Calculated properties

When a coherently strained W monolayer on Ta(110) is calculated with RPBE (remark: the added element's arrangement is assumed), the vacuum work function is 4.54 eV.
We ran r2SCAN+rVV10 on a surface Ru atom (bonded to H, 6 Al and 4 Ru, and to S of the adsorbate; 0.2 Å above the adsorbate-free surface's top heavy atom) beside reacted MeSH (split into CH3S (on Ru) and H (on Ru)) on bare, unpassivated (110) RuAl (surface coverage 1.00 nm⁻²) (remark: other products may be lower) and found that its d(Ru–H) is 1.78 Å, its smallest bond length d(Ru–Al) is 2.61 Å, its longest Ru–Al bond length is 2.74 Å, its smallest bonded Ru–Ru distance is 2.95 Å, its largest bonded Ru–Ru distance is 3.11 Å and its length of the Ru-S bond to the adsorbed species is 2.31 Å.